First-principles data

compound & case & method & remark & calculated carrier-induced bandgap shift at matched hole density (undoped host, uniform neutralising background) [eV] & blue shift of the absorption edge of the undoped host at the same hole concentration in jellium [eV] & optical effective mass of the undoped host with the same number of holes in a jellium background [m₀] & unscreened free-carrier plasma energy of the dopant-free host under p-type jellium doping to the same carrier concentration [eV] \\
\hline
Mg-doped GaAs (F-43m, 6.9×10²⁰ cm⁻³, 3.12% of Ga sites substituted) & periodic array of neutral dopants, at the undoped r2SCAN lattice, no spin-orbit coupling & DFT (r2SCAN) & the same calculation in HSE06 missed its lab check & 0.006 & 0.422 & 0.411 & 1.52 \\